DFT results

fluorinated monoclinic HfO2(-111), with 18.3 F per nm², surface Hf atom (bonded to 4 F and 4 O; 2.2 Å below the adsorbate-free surface's top heavy atom) beside intact adsorbed acetic acid, coverage 0.76 per nm² by r2SCAN+rVV10 (remark: the surface is metastable, as it has a lower form; a bond of the surface opens) → smallest bonded Hf–F distance 1.89 angstrom, longest Hf–F bond 2.25 angstrom, smallest bonded Hf–O distance 2.08 angstrom, longest Hf–O bond 2.42 angstrom
Si(100)-(2×1):H,OH with one of each on every dimer and all OH along the same edge of the row, Hf atom (bonded to 4 F, and to 2 O of the surface) of intact adsorbed HfF4, coverage = 0.85/nm2 by r2SCAN+rVV10 → smallest bonded Hf–F distance 1.90 angstrom, longest Hf–F bond 1.96 angstrom, shortest Hf(adsorbate)–O(surface) bond length 2.34 angstrom, d_max(Hf–O) to the surface 2.36 angstrom, height z (z = 0 at the top heavy atom of the adsorbate-free surface) 1.1 angstrom